{"compound": "Cu2AlGaS4", "space_group": "#82", "method": "SCAN", "remark": "doubtful: it includes the strain energy of another functional's geometry", "formation energy referenced to the I-42d phases of CuAlS2 and CuGaS2 [meV per atom]": 1.253}